uncharged aqueous species [Cu(NO3)(OH)(H2O)4], octahedral, doublet, ligand bound by 1 O; ligand, in any protonation state: nitrate by ωB97M-V/SMD//B3LYP-D4 with no outer waters => ligand O–Cu Wiberg bond order 0.16, Cu–hydroxido Wiberg BO 0.36, smallest WBI between Cu and a coordinated water molecule 0.06, maximum Cu–OH₂ Wiberg bond index 0.15